Computed values

Within binary-encounter-Bethe (BEB) theory on Hartree-Fock orbitals with an ωB97M-V threshold, gaseous BiS (name: bismuth monosulfide) (remark: this method missed its lab check) is found to have a peak electron-impact total ionization cross section (TICS) of 8.97 Å².
Within binary-encounter-Bethe (BEB) theory on G0W0 levels//ωB97X-D3(BJ), gaseous SiH3(OMe) (name: methoxysilane) (remark: this method missed its lab check) is found to have a peak electron-impact total ionization cross section (TICS) of 8.86 Å².